{"formula": "gaseous ScCl3(AsH3)", "xc": "PBE0-D3(BJ)", "d_Sc-Cl (central atom-ligand bond) [Å]": 2.289, "d_Sc-As (central atom-ligand bond) [Å]": 2.804, "central Sc atomic charge from intrinsic atomic orbitals [e]": 1.18, "Bader partial charge on the Sc centre [e]": 1.96}
{"formula": "gas-phase reaction ScBr₃ + HCl → ScBr₂Cl + HBr", "xc": "ωB97X-D3(BJ)", "newly formed Sc–Cl bond distance in product 1 [Å]": 2.26, "Mayer bond order of the new Sc-Cl bond in the first product": 1.11, "Hirshfeld charge of Sc in the first product [e]": 0.63, "newly formed H–Br bond distance in product 2 [Å]": 1.42, "H–Br Mayer bond order in the second product (new bond)": 0.99}
{"formula": "gaseous ScCl3(PH3)", "case": "name: trichloro(phosphine)scandium", "xc": "ωB97X-D3(BJ)", "centre-to-ligand Sc–Cl distance [Å]": 2.290, "distance between Sc and P [Å]": 2.678, "smallest ∠(Cl–Sc–Cl) [deg]": 119, "θ_max(Cl–Sc–Cl) [deg]": 120, "smallest angle subtended at scandium by its chlorine and phosphorus neighbours [deg]": 94, "largest angle subtended at Sc by Cl and P [deg]": 95}
{"formula": "gas-phase reaction ScCl₃ + N₂H₄ → Sc(NH₂NH)Cl₂ + HCl", "xc": "ωB97X-D3(BJ)", "Sc–Cl interatomic distance for the bond that reacts in the first reactant [Å]": 2.27, "Mayer bond order of the reacting Sc-Cl bond in the first reactant": 1.09, "Sc partial charge in the first reactant (Hirshfeld scheme) [e]": 0.70, "r(H-N) for the reacting bond of reactant 2 [Å]": 1.02, "H–N Mayer bond order in the second reactant (reacting bond)": 0.99}
{"formula": "the reactant complex of the gas-phase ligand exchange ScCl3 + SiH2I2 → ScCl2I + SiH2ClI", "case": "singlet", "xc": "ωB97X-D3(BJ)", "Sc-Cl internuclear distance for the bond broken in going from reactants to products [Å]": 2.30, "Sc-Cl Mayer bond order (bond broken by the reaction)": 0.98, "Si-I internuclear distance for the bond broken in going from reactants to products [Å]": 2.47, "Si-I Mayer bond order (bond broken by the reaction)": 0.96, "separation of the scandium and iodine atoms between which the reaction forms a bond [Å]": 2.86, "Sc–I Mayer BO (bond made in the reaction)": 0.49}
{"formula": "gaseous ScCl2", "case": "name: scandium dichloride", "xc": "ωB97X-D3(BJ)", "centre-to-ligand Sc–Cl distance [Å]": 2.355, "θ_Cl-Sc-Cl [deg]": 179}
{"formula": "intermediate in the gas-phase formation of ScHCl₂ and AlH₂Cl from ScCl₃ and AlH₃ via ligand exchange", "case": "singlet, with both the old and the new bonds", "xc": "ωB97X-D3(BJ)", "Sc-Cl internuclear distance for the bond broken in going from reactants to products [Å]": 2.42, "Sc-Cl Mayer bond order (bond broken by the reaction)": 0.64, "Al-H internuclear distance for the bond broken in going from reactants to products [Å]": 1.70, "Al-H Mayer bond order (bond broken by the reaction)": 0.48, "separation of the scandium and hydrogen atoms between which the reaction forms a bond [Å]": 1.94, "Sc–H Mayer BO (bond made in the reaction)": 0.48}
{"formula": "gaseous ScCl3(PMe3)", "xc": "PBE0-D3(BJ)", "d_Sc-Cl (central atom-ligand bond) [Å]": 2.304, "d_Sc-P (central atom-ligand bond) [Å]": 2.647, "central Sc atomic charge from intrinsic atomic orbitals [e]": 1.15, "Bader partial charge on the Sc centre [e]": 1.95}